| compound | symmetry | case | theory | remark | result |
|---|---|---|---|---|---|
| K2HOCl | P21/m | - | DFT (PBEsol) | - | low-frequency dielectric constant 6.8 |
| Ti2Ir | I4/mmm | - | r2SCAN+rVV10 | - | calculated band gap Eg 0.00 eV |
| TaRuN | P4/nmm | - | DFT (r2SCAN) | - | density of electronic states g(E) within roughly 0.4 eV on either side of the Fermi level 0.569 states/eV per atom; highest Gamma-point phonon wavenumber of the calculated cell 594.9 1/cm |
| NbNiCuAl | F-43m | - | hybrid DFT (HSE06) | without LO-TO splitting | ω_max(Γ) 289 1/cm |
| InAl2AsBi2 | P3m1 | - | DFT (LDA) | - | cell volume per atom 29.6 Å3/atom |
| Sr2Au | Fm-3m | using the Sr2Ir cell parameters | DFT (r2SCAN) | - | density of electronic states g(E) within roughly 0.2 eV on either side of the Fermi level 1.002 states/eV per atom; mean carrier speed at the Fermi energy 3.987 10⁵ m/s |
| Zr2VZn | P4/mmm | using the Ti2VZn cell parameters | DFT (r2SCAN) | - | resistivity ρ at 300 K 56.5 μΩ-cm |
| PtAg5 | P-6m2 | - | hybrid DFT (HSE06) | doubtful: it includes the strain energy of another functional's geometry | energy relative to the P-62m phase -4.39 meV per atom |
| BaAg5 | F-43m | - | PBEsol+SOC | - | density of electronic states g(E) within roughly 0.2 eV on either side of the Fermi level 0.605 states/eV per atom |
| RbCdBiF6 | P312 | - | DFT (PBEsol) | - | conduction-band effective mass 1.15 m0 |
| Ba3SrSSe3 | Pmmm | - | hybrid DFT (HSE06) | doubtful: it includes the strain energy of another functional's geometry | alloy formation enthalpy from the Pmmm parent compounds Ba4SSe3 and Sr4SSe3 9.761 meV per atom |
| Rb4Au4Se3S | Imm2 | - | DFT (r2SCAN) | - | cell volume per atom 32.3 Å3/atom |
| La2YFe3Si6 | C2/m | - | vdW-DF3-opt1 | - | cell volume per atom 17.3 Å3/atom |
| Mg2ZrS4 | C2/m | - | DFT (LDA) | - | cell volume per atom 22.2 Å3/atom |
| MgAc2O4 | I4/mmm | - | N12 | - | cell volume per atom 14.3 Å3/atom |
| ZrMnPt | P4/nmm | - | MS2 | not the ground state | magnetic moment 1.49 μB/atom |